Ga₂AsP [Cm]
functional: GFN1-xTB (tight binding)
energy of mixing from GaAs and GaP in the P63mc structure: -19.55 meV/atom